First-principles data

## Sr2PtZn3 (R-3m)
GGA-PBEsol results
density of states within about 0.2 eV of the Fermi level: 0.579 states/eV per atom
shear modulus (Hill average): 26.64 GPa
Young's modulus (Hill average): 70.08 GPa
elastic constant C11: 95.51 GPa
elastic constant C12: 44.97 GPa
elastic constant C13: 48.32 GPa

## Ge₈PbSn₃ (P3m1), (112̄0) biaxial strain, ε = -0.75%
MACE-MPA-0 (machine-learned potential) results
lowest optical phonon at the zone centre (negative if imaginary): 27.33 cm⁻¹

## In₂NaSbTe₂ (I4̄m2)
LAK results
electron effective mass: 0.10 electron masses

## Bi₃Ni₄PTe₄ (P3m1)
revTPSS results
remark: doubtful: it includes the strain energy of another functional's geometry
energy of mixing from NiPTe and NiBiTe in the P3m1 structure: 9.891 meV/atom

## GePd₃Sr₂ (R3̄m)
vdW-DF-cx results
remark: without LO-TO splitting
highest zone-center phonon: 204 cm⁻¹

## AlAs₅Ga₂Sc₂ (I4̄m2)
r²SCAN results
remark: without LO-TO splitting
highest zone-center phonon: 359 cm⁻¹

## Ca2PtSn (P4/mmm)
GGA-PBEsol results
shear modulus (Hill average): 27.35 GPa
Young's modulus (Hill average): 70.05 GPa
elastic constant C11: 79.54 GPa
elastic constant C12: 37.70 GPa
elastic constant C13: 39.62 GPa
elastic constant C33: 86.82 GPa

## Cu₃O₂Tl (P2)
GGA-PBEsol results
volume: 15.7 Å³ per atom